{"formula": "BaBiN", "sg": "Pmmn", "xc": "r2SCAN+rVV10", "density [g/cm³]": 7.73, "energy above competing phases [meV/atom]": 337, "cohesive energy [eV/atom]": 3.64, "states at Fermi level [per eV per atom]": 0.19}
{"formula": "tetragonal NaCa₂Pd₃H₂", "sg": "P4/mmm", "xc": "DFT-r2SCAN", "density [g/cm³]": 5.53, "energy above competing phases [meV/atom]": 99, "cohesive energy [eV/atom]": 3.28, "states at Fermi level [per eV per atom]": 0.24}
{"formula": "hexagonal PdH", "sg": "P6₃/mmc", "xc": "DFT-r2SCAN", "density [g/cm³]": 10.37, "energy above competing phases [meV/atom]": 71, "cohesive energy [eV/atom]": 3.26, "states at Fermi level [per eV per atom]": 0.25, "experiment": "PdH (Fm-3m): cohesive energy = 3.29 eV per atom"}
{"formula": "Ag2F", "sg": "I4/mmm", "xc": "r2SCAN+rVV10", "density [g/cm³]": 9.11, "cohesive energy [eV/atom]": 3.23, "states at Fermi level [per eV per atom]": 0.117, "experiment": "Ag2F (P-3m1): density = 8.57 g/cm³"}
{"formula": "tetragonal Re₂Al₃Si", "sg": "P4mm", "xc": "DFT-r2SCAN", "density [g/cm³]": 9.59, "cohesive energy [eV/atom]": 5.48, "states at Fermi level [per eV per atom]": 0.593}
{"formula": "cubic MgPdCuSi", "sg": "F-43m", "xc": "DFT-r2SCAN", "density [g/cm³]": 6.68, "cohesive energy [eV/atom]": 3.93, "states at Fermi level [per eV per atom]": 0.245}
{"formula": "hexagonal PdBe₃", "sg": "P6₃/mmc", "xc": "DFT-PBE", "density [g/cm³]": 5.65, "energy above competing phases [meV/atom]": 72, "cohesive energy [eV/atom]": 4.03, "states at Fermi level [per eV per atom]": 0.28}
{"formula": "tetragonal Sr₅Cu₆ThO₁₂", "sg": "P4/mmm", "xc": "r2SCAN+rVV10", "density [g/cm³]": 6.13, "energy above competing phases [meV/atom]": 58, "cohesive energy [eV/atom]": 5.26}
{"formula": "tetragonal CaIn₂Te₄", "sg": "I422", "xc": "r2SCAN+rVV10", "density [g/cm³]": 5.49, "energy above competing phases [meV/atom]": 60, "cohesive energy [eV/atom]": 3.29}
{"formula": "rhombohedral PdTe", "sg": "R-3m", "xc": "r2SCAN+rVV10", "density [g/cm³]": 8.58, "energy above competing phases [meV/atom]": 72, "cohesive energy [eV/atom]": 3.78, "states at Fermi level [per eV per atom]": 0.49, "experiment": "PdTe (P63/mmc): cohesive energy = 626 kJ/mol (heats of formation); PdTe (kotulskite, nickeline type, P63/mmc): density = 9.18 g/cm³"}
{"formula": "trigonal Tl₂Ac₂CdSe₅", "sg": "P3m1", "xc": "DFT-r2SCAN", "density [g/cm³]": 6.79, "energy above competing phases [meV/atom]": 27, "cohesive energy [eV/atom]": 3.95}
{"formula": "Mg(BH4)2", "sg": "P42nm", "xc": "DFT-r2SCAN", "density [g/cm³]": 0.95, "energy above competing phases [meV/atom]": 31, "cohesive energy [eV/atom]": 3.20, "experiment": "density = 0.987 g/cm³ (δ)"}
{"formula": "rhombohedral TlAgTe₂", "sg": "R-3m", "xc": "DFT-PBE", "density [g/cm³]": 8.10, "energy above competing phases [meV/atom]": 83, "cohesive energy [eV/atom]": 2.42, "states at Fermi level [per eV per atom]": 0.78}
{"formula": "tetragonal Ca₄SnTe₅", "sg": "I4/m", "xc": "DFT-r2SCAN", "density [g/cm³]": 4.66, "energy above competing phases [meV/atom]": 16, "cohesive energy [eV/atom]": 3.87}
{"formula": "tetragonal Na₂Sr₂Hg", "sg": "P4/mmm", "xc": "DFT-r2SCAN", "density [g/cm³]": 3.66, "energy above competing phases [meV/atom]": 17, "cohesive energy [eV/atom]": 1.47, "states at Fermi level [per eV per atom]": 0.45}
{"formula": "PbMg(CO3)2", "sg": "R32", "xc": "DFT-r2SCAN", "density [g/cm³]": 4.99, "energy above competing phases [meV/atom]": 26, "cohesive energy [eV/atom]": 5.51}
{"formula": "Rb3Lu2(AsO4)3", "sg": "P-1", "xc": "DFT-r2SCAN", "density [g/cm³]": 5.55, "energy above competing phases [meV/atom]": 30, "cohesive energy [eV/atom]": 4.97}
{"formula": "tetragonal Nb₅GaB₂", "sg": "I4/mcm", "xc": "DFT-r2SCAN", "density [g/cm³]": 7.95, "cohesive energy [eV/atom]": 6.49, "states at Fermi level [per eV per atom]": 0.481}
{"formula": "tetragonal LiYO₂", "xc": "DFT-PBEsol", "density [g/cm³]": 4.23, "experiment": "LiYO2 (phase not stated): density = 4.12 g/cm³"}
{"formula": "rocksaline MgWN₂", "xc": "DFT-r2SCAN", "density [g/cm³]": 10.13, "energy above competing phases [meV/atom]": -198, "cohesive energy [eV/atom]": 5.89}
{"formula": "Li6PCl3", "sg": "P3m1", "xc": "DFT-PBE", "density [g/cm³]": 1.55, "energy above competing phases [meV/atom]": 43, "cohesive energy [eV/atom]": 3.11}
{"formula": "KNa2Zn2Sb4", "sg": "P4/nmm", "xc": "DFT-r2SCAN", "density [g/cm³]": 4.74, "energy above competing phases [meV/atom]": 45, "cohesive energy [eV/atom]": 2.16, "states at Fermi level [per eV per atom]": 0.26}
{"formula": "Li2Ge2O5", "sg": "C2/m", "xc": "DFT-r2SCAN", "density [g/cm³]": 4.66, "cohesive energy [eV/atom]": 4.75}
{"formula": "monoclinic HgPtO₂", "sg": "C2/m", "xc": "optB86b-vdW", "density [g/cm³]": 11.75, "energy above competing phases [meV/atom]": 161}